| Compound | Case | Functional | Remark | Result |
|---|---|---|---|---|
| Si(100)-2×1 with the dangling bond of every dimer atom saturated by one Cl | etch step (*Si)2(*SiCl)SiCl + HCl(g) → (*Si)2SiCl2 + *SiHCl (HCl breaking the Si-Si dimer bond; biaxially strained by -2%), A_cell = 1.14 nm² | r²SCAN+rVV10 | - | product Si-Cl bond length (new bond) 2.07 angstrom; product Si-H bond length (new bond) 1.51 angstrom |
| amorphous SiO₂ terminated with free OH groups at 1.4 per nm² | etch step (*O)2SiF2 + Cl2(g) → (*O)SiClF2 + *OCl (Cl2 breaking the Si-O back bond; once the site has reacted with 1 HF), at the Si atom initially bonded to two F (1.58, 1.58 Å) and two O (1.59, 1.60 Å), 1.59 Å bond cleaved, 1.45 nm² surface cell | r²SCAN+rVV10 | one patch of a glass that a learned potential made; one site of one small amorphous model; the surface is metastable, as it has a lower form | product Si-Cl bond length (new bond) 2.00 angstrom; product O-Cl bond length (new bond) 1.68 angstrom |